We ran PET-MAD-S 1.6 (machine-learned potential) on Rb2KTlI4 [P2/m] (-2.4% uniaxial strain along [100]) and found that its strain-induced change in total energy is 0.874 meV atom⁻¹ and its axial stress under uniaxial loading (tensile positive) is -0.240 GPa. When SnCuLaS$_{3}$ [P2$_{1}$/m] (-1% isotropic strain within the (001) plane) is calculated with r²SCAN (remark: doubtful: it relaxed to a cell whose proportions differ from the given one's by over 8%), the strain-induced change in total energy is 0.657 meV atom⁻¹ and the mean in-plane normal stress in the tension-positive convention is -0.424 GPa. When zinc-blende AlAs [F-43m] (+1.5% uniaxial strain along [110]) is calculated with LAK, the strain-induced change in total energy is 1.991 meV atom⁻¹ and the axial stress under uniaxial loading (tensile positive) is 1.799 GPa. When cubic cadmium sulfide [F$\bar{4}$3m] (uniaxial [110] strain of +2%, laterally clamped) is calculated with r²SCAN, the strain-induced change in total energy is 2.372 meV atom⁻¹ and the axial stress under uniaxial loading (tensile positive) is 1.761 GPa.